DFT results

Calculations on Mg2YAsO6 (R3) (R3 order with 23% unlike pairs) with AM05 (remark: doubtful: it includes the strain energy of another functional's geometry) yield a ΔHf of -2.5 eV atom⁻¹.

Measurements on unstrained KNiF3 (cubic, Pm-3m) find an ordered moment of 2.2 μB (for Ni, 4.2 K). With WC, we obtain for perovskite KNiF3 (Pm-3m) (biaxially strained by -1.5% in the (001) plane) a maximum atom-resolved spin moment of 1.537 μ_B.